- fergusonite GdO4Ta (C2/c): HSE06 theoretical smallest valence-to-conduction band separation at the same k-point 5.86 eV